Simulation summary

InGeTe3 [R-3] was studied in a fit to the RPA's screening (on r2SCAN's bands), where its inverse range of the screening equals 1.14 Å⁻¹.

Sr4CaO5 [R-3m] was studied in a fit to the RPA's screening (on r2SCAN's bands), where its inverse range of the screening equals 1.39 Å⁻¹.

CaZn2Te3 [Cc] was studied in a fit to the RPA's screening (on r2SCAN's bands), where its inverse range of the screening equals 1.14 Å⁻¹.

Within a fit to the RPA's screening (on r2SCAN's bands), CdZn2S3 [Cc] is found to have an inverse range of the screening of 1.26 Å⁻¹.